Within r2SCAN meta-GGA, willemite-II Si3N4 (I-43d) is found to have a ΔE (vs. P63/m phase) of 99.66 meV/atom.
Ge3N4 (I-43d) was studied in DFT (PBEsol), where its ΔE (vs. P63/m phase) equals 48.34 meV/atom.